Computed values

At the PBEsol + defect scattering theory level, interstitial Cl in Al3Hf in I4/mmm (D022 structure) (remark: not checked against measurements; a host atom left its site as it relaxed) shows an orientationally averaged specific residual resistivity (dilute limit) of 23.2 μΩ cm per at.%.
According to DFT (r2SCAN), W on Ga's site in beta-Ga2O3 in C2/m (on the Ga site with 6 O neighbours at a mean 2.00 Å, net spin 2 μB at charge +1 and 3 μB at charge 0) (remark: one charge would lose its carrier to a band) has a generalized coordinate change ΔQ, charge states +1/0 of 1.46 amu^½ Å and a max. atomic displacement, +1/0 of 0.10 Å.
At the rev-vdW-DF2 level, the (100) surface of Ni2Si in Pnma (outer planes as cut: Si/Ni/Ni/Ni at depths of 0.0/0.2/0.9/1.3 Å, axes: 5.0 × 3.7 × 7.0 Å) (remark: not checked against measurements) shows a specific surface energy of 2.5 J/m².
At the PBEsol on rescaled r2SCAN geometries level, H interstitial migration in NNb in P-6m2 (remark: not checked against measurements) shows an activation energy for migration along [001] neglecting zero-point energy of 1.25 eV and a ZPE-corrected migration barrier in the [001] direction (ZPE from r2SCAN) of 1.17 eV.